DFT results

AuBr [P42/ncm] by LDA => electron effective mass 0.69 m_e
Li3Mn3AgO6 [P1, triclinic] by PBE+U => magnetic moment 0.00 μB/atom
Sr2La2V4O11 [P1] by PBE+U => volume 13.2 Å³/atom
gamma-MgH2 [Pbcn], started as Pbcn by PBEsol (remark: without LO-TO splitting) => highest zone-center phonon 1454 cm-1
ordered Rb0.5K0.5Br0.5I0.5 [P4/mmm, tetragonal] by revPBE+D3 => electron effective mass 0.39 m_e
Ta3Mo [P4/mmm, tetragonal], -2.25% biaxial strain parallel to (001) by r2SCAN => calculated band gap 0.00 eV
Mg3Sn [Pm-3m, cubic] by LDA (remark: doubtful) => mean Fermi velocity 9.607 10⁵ m/s
ordered W0.75Mo0.25S1.75Te0.25, ultrathin sheet, -2.4% equibiaxial in-plane strain by PW91 (remark: doubtful) => electron effective mass 0.75 m_e
zinc silicon nitride [P-6m2, hexagonal], pressure: 12 GPa by PBE+D3(BJ) => volume 10.5 Å³/atom
ordered Mg0.5Zn0.5Se [P3m1, trigonal], +2.25% strain along the [11-20] axis, no transverse cell relaxation by PBE => hole mass (harmonic mean over directions) 0.348 m_e, energy relative to the unstrained cell 2.835 meV/atom, uniaxial stress, positive in tension 1.665 GPa
InGa4AlAs6 [P3m1, trigonal] by PBE => volume 24.7 Å³/atom
CoCuGeSi [Pmc2_1, orthorhombic], uniaxial strain ε = +2.4% along [010] by PET-OMat-S (machine-learned potential) => volume 13.5 Å³/atom
ordered GaSe0.5S0.5 [P3m1, trigonal], P3m1-type order, 33% pairs of dissimilar atoms by PBE+D3(BJ) => energy relative to the P-6m2 order with 33% unlike pairs 0.078 meV/atom
ordered Hf0.5Zr0.5B [Pmc2_1, orthorhombic] by r2SCAN+rVV10 => calculated band gap 0.00 eV
CaGa2PbO6 [R-3], at 3 GPa by r2SCAN => lattice constant a 5.284 Å, lattice constant c 16.45 Å, density 6.045 g/cm³, mean distance to the nearest neighbour 2.001 Å
CsVMoO6 [Imma, orthorhombic] by PBE+U => largest spin moment on one atom 0.000 μB
Ga2InBAs4 [Pm, monoclinic], +3.6% biaxial strain parallel to (001) by r2SCAN => lattice constant a 6.758 Å, lattice constant b 4.041 Å, lattice constant c 6.688 Å, density 5.136 g/cm³, mean distance to the nearest neighbour 2.339 Å, shortest distance from B to its first shell of neighbours 2.125 Å
NaBiF2Br2 [P4mm], +1% biaxial strain in the (001) plane by PBEsol (remark: without LO-TO splitting) => highest zone-center phonon 283 cm-1
Au2CuIn [Pmm2, orthorhombic], at the lattice parameters of Au2AgIn by PBEsol => density of states within about 0.2 eV of the Fermi level 0.294 states/eV per atom, mean Fermi velocity 10.36 10⁵ m/s
Ga7P6As [Cm, monoclinic] by PBE (remark: doubtful) => electron effective mass 0.30 m_e
ordered Sn0.5Ge0.5F4, ultrathin sheet, at the lattice parameters of TiSnF8 by HSEsol => calculated band gap 6.14 eV
NiPt [P-6m2, hexagonal] by PBEsol => resistivity times mean free path, ρλ (mean over directions) 5.526 10⁻¹⁶ Ω m², resistivity times mean free path, ρλ (in the basal plane) 5.250 10⁻¹⁶ Ω m², resistivity times mean free path, ρλ (along c) 6.178 10⁻¹⁶ Ω m²
ScTaB4 [Pmmm, orthorhombic], -1.5% biaxial strain parallel to (001) by PBE => longest distance from B to its first shell of neighbours 1.819 Å, strain normal to the (001) plane 0.473 %
titanium monosilicide [Cmmm, orthorhombic], -0.8% biaxial strain parallel to (010) by PBEsol => lowest optical phonon at the zone centre (negative if imaginary) 142.9 cm⁻¹